HSE06+D3 run on AsSe₂ (C2/m) finished: a = 14.99 Å, b-axis lattice constant = 3.830 Å, unit-cell edge length c = 5.716 Å, density = 4.990 g/cm³, average nearest-neighbor distance ⟨dNN⟩ = 2.363 Å, conventional-cell β = 109.1 °